r²SCAN run on Ba₂InTe₄ (#11), +3% isotropic strain within the (001) plane finished: largest Ba–ligand distance in the first coordination shell = 4.316 Å, out-of-plane strain normal to (001) = -2.301 %